{"compound": "S2SbY4", "space_group": "Cmcm, orthorhombic", "method": "DFT-r2SCAN", "K_0 [GPa]": 81}